Sn2GeO6 (P21/c) was studied in r²SCAN, where its formation energy equals -1.80 eV per atom. Within r²SCAN, KIrS2 (P-3m1) is found to have a formation energy of -0.87 eV per atom. Within r2SCAN+rVV10, Ge2SiSe4Br4 (P2221) is found to have a formation energy of -0.54 eV per atom. Lu3Hf2N5 (I4/mmm) was studied in r²SCAN, where its formation energy equals -2.02 eV per atom. Within HSE, LaTh2GeSi4 (Amm2) is found to have a formation energy of -0.72 eV per atom. Ba2GeO4 (C2/m) was studied in r²SCAN, where its formation energy equals -2.69 eV per atom. GaSiHS (Pnma) was studied in r²SCAN, where its formation energy equals -0.36 eV per atom. Within r2SCAN+rVV10, CsRbBa3IrTa3O13 (Cmcm) is found to have a formation energy of -2.90 eV per atom.